PBEsol ΔSCF on r2SCAN+rVV10 geometries run on bare (111)-oriented copper surface, surface Cu atom (bonded to 9 Cu, and to Si of the adsorbate; 0.1 Å above the adsorbate-free surface's top heavy atom) beside reacted Si2Cl6 (split into Cl5Si2 (on Cu) and Cl (on Cu)), at a coverage of 1.14/nm² (remark: its lab check passed, but had no case like this; other products may be lower) finished: Cu 2p3/2 core-level binding energy relative to EF (calibrated against one experimental peak) = 932.64 eV, Cu 2p3/2 CLS relative to the substrate component = -0.17 eV